Computed values

crystal, symmetry, case, theory, perpendicular strain ε⊥ along the (0001) normal [%]
Ge2SbScTe5, P3m1, +2.4% (0001) biaxial strain, rVV10, -1.918
BeGeS3, R3m, -0.8% (0001) biaxial strain, PBE+D3(BJ), 0.303
AsIn2N, P3m1, +1.5% (0001) biaxial strain, GGA-PBE, -1.056
W2MoReS8, P3m1, -2.4% biaxial strain in the (0001) plane, PBE+D3(BJ), 1.414
C2CdSnTi4, P-6m2, -1.2% (0001) biaxial strain, LDA, 0.633
manganese metagermanate, R3c, -2.4% (0001) biaxial strain, GGA-PBE, 2.163
Al6AsP5, P3m1, -1% (0001) biaxial strain, GGA-PBEsol, 0.567
GaAl6N7, R3m, +1% biaxial strain in the (0001) plane, GGA-PBEsol, -0.378
LaAgOS, P3m1, -1.6% biaxial strain in the (0001) plane, GGA-PBE, 0.509
indium nitride, -, +3% (0001) biaxial strain, GGA-PBEsol, -2.479
1T-hafnium diselenide, P-3m1, -1% (0001) biaxial strain, PBE+D3(BJ), 0.374
Au4Li, R-3m, -1% (0001) biaxial strain, GGA-PBE, 1.590